We ran r²SCAN+U on CoOF [Pmn21] and found that its crystal density is 4.97 g/cc and its energy relative to competing phases is 89 meV/atom. When trigonal ordered Mg0.5Cd0.5S [P3m1, no. 156] is calculated with r²SCAN+rVV10, the crystal density is 3.51 g/cc, the energy relative to competing phases is 30 meV/atom and the cohesive energy Ec is 3.54 eV per atom. When orthorhombic barium zirconium oxide [Imma, no. 74] is calculated with diffusion Monte Carlo on cohesion (with LDA's fixed nodes, against r²SCAN), the cohesive energy correction ΔE_coh from diffusion quantum Monte Carlo is 0.05 eV per atom. When trigonal NaLiSiF6 [P-31c, no. 163] is calculated with DFT-r2SCAN, the formation enthalpy is -3.4 eV per atom.